First-principles data

Q: What does r2SCAN molecular dynamics give for the recoil ejection of Si(CH3)2 from the surface of amorphous SiO2 with 4.1 Si-CH3 per nm² (single trajectory, recoil energy 15.83 eV, whole Si(CH3)2 group kicked along the outward surface normal, 2 Si–O bonds to the surface, group's Si atom 2.64 Å below the topmost atom, 1.45 nm² cell, 0 K) (remark: a learned potential made the glass)?
A: The kinetic energy of the Si(CH3)2 along the normal (at 7.45 fs) is 13.73 eV, the kinetic energy of the Si(CH3)2 along the normal (at 15.94 fs) is 10.57 eV, the kinetic energy of the Si(CH3)2 along the normal (at 24.02 fs) is 8.06 eV, the kinetic energy of the Si(CH3)2 along the normal (at 35.1 fs) is 6.12 eV, the kinetic energy of the Si(CH3)2 along the normal (at 46.32 fs) is 5.61 eV and the kinetic energy of the Si(CH3)2 along the normal (at 57.96 fs) is 4.24 eV.